Simulation summary

HSE06 hybrid DFT predicts that the (0 0 1) face of AlKS2 (space group C2/c) (5.1 Å thick) (remark: doubtful: the cells may differ in a second way, such as a distortion that only some of them made, so their differences needn't come from the stated change) has an electron affinity of 1.85 eV.
HSE06@PBE gives the (10-10) face of AuYO2 (space group P63/mmc) (6.1 Å thick) an electron affinity of 2.37 eV.